Simulation summary

- EuThSe₂ [R3̄m]: r²SCAN calculated band gap 0.00 eV